interfacial diffusion of H at the Ir(111)/β-Si3N4(0001) coincidence interface, matched at 25:3 surface cells, rotated by 30°, Si3N4 strained by 3.2% and 3.2% by DFT (r2SCAN) (remark: this method missed its lab check; an idealized interface) => substitutional H energy relative to the most stable H site there 1.24 eV
diffusion of hydrogen along the Σ3 (112)[1-10] symmetrical tilt grain boundary in face-centered cubic aluminum by DFT (r2SCAN) (remark: this method missed its lab check) => substitutional H energy relative to the most stable H site there 0.43 eV, energy of interstitial H above the most favourable H configuration there 0.00 eV